First-principles data

α-quartz O2Si, As_Si–P_Si, charge -1, spin 1/2, about C1 symmetry, nucleus: O with 1 Si at 1.58 Å and 1 As at 2.07 Å, 2.07 Å from the atom with the most spin by r2SCAN on HSE06 geometries (remark: this charge is never the stable one; the sign means little, as η is near 1) -> ¹⁷O C_Q 2.50 MHz
monoclinic HfO2 in P21/c, vacancy of Hf next to a vacancy of O, charge -3, spin 1/2, on the O site with 3 Hf at a mean 2.08 Å, about C1 symmetry, nucleus: O with 4 Hf at 2.12 to 2.26 Å, 4.88 Å from the atom with the most spin by r2SCAN on HSE06 geometries (remark: the sign means little, as η is near 1) -> ¹⁷O C_Q -0.78 MHz